- barium ruthenium zinc phosphide BaRuZnP (P4/nmm), (100)-oriented surface, 7.9 Å film: PBEsol density of states within about 0.2 eV of the Fermi level 0.547 states/eV per atom
- TaNbMo2 (Cmm2), (100) surface, 9.5 Å film: HSE12s+SOC density of states within about 0.2 eV of the Fermi level 0.770 states/eV per atom
- Nb4V2Mo3 (P-3m1), (10-10) surface, 3.9 Å film: HISS density of states within about 0.2 eV of the Fermi level 0.920 states/eV per atom
- HfSi (hafnium monosilicide), (001)-oriented film, about 8 Å thick, with Pt for the outermost Hf: LDA density of states within about 0.2 eV of the Fermi level 0.709 states/eV per atom
- intermetallic Ti4Rh5Al (P4/mmm): r2SCAN density of states within about 0.2 eV of the Fermi level 0.896 states/eV per atom
- intermetallic Pt7Ni4 (P-1), (100)-oriented surface, 9.1 Å film: r2SCAN density of states within about 0.2 eV of the Fermi level 0.789 states/eV per atom, spin polarisation near the Fermi level -38.21 %, largest spin moment on one atom 1.167 μB
- L10 FeNi, (110)-oriented surface, 8.7 Å film: PBEsol+SOC density of states within about 0.2 eV of the Fermi level 0.892 states/eV per atom, largest spin moment on one atom 2.901 μB, largest orbital moment on one atom, in size 0.070 μB
- intermetallic La2ZnIn (P4/mmm), (110)-oriented surface, 8.0 Å film: r2SCAN+SOC density of states within about 0.2 eV of the Fermi level 0.964 states/eV per atom
- YRh2PdGa4 (R-3m), (11-20) surface, 10.5 Å film: PBEsol density of states within about 0.2 eV of the Fermi level 0.533 states/eV per atom
- FeCo5Al4, (110) film, about 8 Å thick, with Ga for the outermost Al: vdW-DF2 density of states within about 0.2 eV of the Fermi level 0.655 states/eV per atom, spin polarisation near the Fermi level -9.22 %, largest spin moment on one atom 2.722 μB
- intermetallic Ti4Mo (P21/m), (010)-oriented surface, 6.5 Å film: PBEsol density of states within about 0.2 eV of the Fermi level 1.867 states/eV per atom
- Y3NiIn3Sn2 (P-62m), (10-10) surface, 13.0 Å film: PBEsol density of states within about 0.2 eV of the Fermi level 0.505 states/eV per atom
- iridium platinum silicide IrPtSi (F-43m), (110)-oriented surface, 9.9 Å film: r2SCAN+D3(BJ)-ATM density of states within about 0.2 eV of the Fermi level 0.406 states/eV per atom
- intermetallic TaPt2 (I4/mmm), (110)-oriented surface, 11.9 Å film: PBEsol density of states within about 0.2 eV of the Fermi level 0.492 states/eV per atom
- calcium iridium indium germanide Ca3IrIn3Ge2 (P-62m): PBEsol density of states within about 0.2 eV of the Fermi level 0.620 states/eV per atom
- B19 TiPd, (100)-oriented surface, 9.1 Å film: TASK density of states within about 0.2 eV of the Fermi level 1.055 states/eV per atom